Simulation summary

r2SCAN predicts that interstitial H near the interface of HfO2 on GaAs(110) (0.2 Å into the GaAs from interface 2, the lower (110) face of GaAs against HfO2, bonded to 1 O at charge +1, bonded to 2 Hf at charge -1) (remark: one site in one model; one charge is only metastable; its depth differs with its charge; the same calculation in HSE06 missed its lab check) has a (0/-1) charge transition level above the VBM of GaAs of -0.39 eV.

HISS gives an ordinary As-As bond with an additional oxygen atom close to the interface between an Al2O3 overlayer and As-terminated GaAs(001) (1.0 Å below the upper Al2O3/As-terminated GaAs(001) interface (interface 1), in the GaAs) (remark: one site in one model; a metastable level in HSE06; the passivant doesn't stay bonded at the defect; the defect moves or rebonds away from this site; includes a wider rearrangement of the stack; the same calculation in HSE06 missed its lab check) a (+2/+1) charge transition level above the VBM of GaAs of 0.47 eV, a (0/-1) charge transition level above the VBM of GaAs of 1.35 eV and a (-1/-2) charge transition level above the VBM of GaAs of 0.35 eV.